orthorhombic Sr₃P₄ (space group Fdd2), uniaxial [001] strain of +4.5%, laterally clamped / DFT (PBE) / calculated smallest direct gap: 1.227 eV
GeSc2Se2Te2 (space group I-4m2) / DFT (r2SCAN) / calculated smallest direct gap: 0.608 eV
MgTiS3 (space group Cm) / hybrid DFT (HSE06) / calculated smallest direct gap: 0.822 eV
InGa4As5 (space group I-4) / PBEsol0 / calculated smallest direct gap: 1.686 eV [experimental value: Ga0.8In0.2As (alloy, F-43m): band gap 1.13 eV (film, 300 K, direct; epitaxial single crystal on (100) GaAs, n = 1e17-1e18 cm-3, electroreflectance)]